LuV₄Al₈ (space group I4/mmm, #139) by GGA-PBE → net magnetization 0.00 μB/atom
SmPdGa3 (space group I-4m2) by r2SCAN meta-GGA → net magnetization 1.17 μB/atom
Mn₂V₄O₁₃ (space group Fmmm, #69) by r2SCAN meta-GGA → net magnetization 0.42 μB/atom
Nd₂PdO₄ (space group I4/mmm, #139), in the unit cell of Nd₂CuO₄ by GGA-PBE → net magnetization 0.85 μB/atom